{"compound": "Cr3Co", "space_group": "Pm-3n", "system": "uniaxial strain ∥ [001]: +1.6%", "method": "HSEsol", "density of states within about 0.2 eV of the Fermi level [states/eV per atom]": 0.395, "spin polarisation near the Fermi level [%]": 43.34, "largest spin moment on one atom [μB]": 1.914}